LDA predicts that the (100) surface of MgZn2Al2 [I4/mmm] (5.8 Å film) has an electron work function of 4.14 eV. PET-MAD-S 1.6 (machine-learned potential) gives a neutral Ag antisite on the Pd site in WPd2Ag [#123] (relative to the pure elements, supercell of 32 atoms) a ΔEf of 0.97 eV. vdW-DF2 gives Fe2Ga8AlIn [#87] a N(E) within ~0.4 eV of EF of 0.632 states/eV per atom, a spin polarisation near the Fermi level of -37.46 % and a maximum local spin moment of 1.675 Bohr magnetons. r2SCAN+D3(BJ)-ATM predicts that Na2TiTeO6 [#148] has a formation energy of -2.15 eV/atom.